First-principles data

Formula & Space group & Case & Method & Remark & Result \\
\hline
CdHg2In3Sb3Se3 & Cm, No. 8 & on the lattice of CdHg2In3Sb3S3 & r²SCAN & - & mean NN distance 2.652 Å; ⟨d⟩ from the Se site to its 4 NNs 2.695 Å \\
Mo2VRh & P4/mmm, No. 123 & on the lattice of Ta2VRh & r²SCAN & - & mean NN distance 2.699 Å; ⟨d⟩ from the Mo site to its 14 NNs 2.911 Å \\
CaWO4 & I41/a & +3% uniaxial strain along [001], other dimensions held & HSE & - & mean NN distance 1.900 Å; shortest O nearest-neighbour distance 1.781 Å; distance from O to its farthest first-shell neighbor 1.781 Å \\
MgB2C2 & Pnnm & +3.6% shear strain between [010] and [001] & r²SCAN & - & mean NN distance 1.714 Å; shortest C nearest-neighbour distance 1.570 Å; distance from C to its farthest first-shell neighbor 1.593 Å \\
Al2SiTe & I-42d, No. 122 & +0.75% shear strain between [001] and [100] & HSE & - & mean NN distance 2.507 Å; shortest Te nearest-neighbour distance 2.736 Å; distance from Te to its farthest first-shell neighbor 2.744 Å \\
CsFeF6 & R-3m, No. 166 & on the lattice of FrFeF6 & HSE & - & mean NN distance 1.934 Å; ⟨d⟩ from the Cs site to its 12 NNs 3.325 Å \\
Ru2Rh & C2/c, No. 15 & on the lattice of Ru2Ni & r²SCAN & - & mean NN distance 2.566 Å; ⟨d⟩ from the Rh site to its 12 NNs 2.608 Å \\
Ba2Cd3Ag & R-3m, No. 166 & on the lattice of Ba2Mg3Ag & r²SCAN & - & mean NN distance 3.382 Å; ⟨d⟩ from the Cd site to its 6 NNs 3.213 Å \\
InCuS2 & P3m1, No. 156 & on the lattice of YCuS2 & HSE & - & mean NN distance 2.398 Å; ⟨d⟩ from the In site to its 6 NNs 2.692 Å \\
RbCdGaBr6 & P312, No. 149 & on the lattice of RbCdInBr6 & r²SCAN & - & mean NN distance 2.705 Å; ⟨d⟩ from the Ga site to its 6 NNs 2.573 Å \\
Ga5P2As2Sb & Imm2 & on the lattice of Al5P2As2Sb & r²SCAN & - & mean NN distance 2.448 Å; ⟨d⟩ from the Ga site to its 4 NNs 2.467 Å \\
Ba2Cd2P2O & I4/mmm & on the lattice of Ba2Sr2P2O & r²SCAN & - & mean NN distance 2.672 Å; ⟨d⟩ from the Cd site to its 2 NNs 2.438 Å \\
CsCl-type MnPd & - & +2.4% biaxial strain in the (001) plane, other dimensions held & r²SCAN & not the ground state & mean NN distance 2.737 Å; shortest Pd nearest-neighbour distance 2.737 Å; distance from Pd to its farthest first-shell neighbor 2.737 Å \\
CdRh2Al & Fm-3m, No. 225 & on the lattice of CdRh2In & r²SCAN & - & mean NN distance 2.765 Å; ⟨d⟩ from the Al site to its 8 NNs 2.765 Å \\
MgScCu4 & F-43m & on the lattice of MgYCu4 & r²SCAN & - & mean NN distance 2.674 Å; ⟨d⟩ from the Sc site to its 16 NNs 3.006 Å \\
InGa2N3 & I-4m2, No. 119 & +3% uniaxial strain along [001], other dimensions held & r²SCAN & - & mean NN distance 2.015 Å; shortest N nearest-neighbour distance 1.985 Å; distance from N to its farthest first-shell neighbor 2.160 Å \\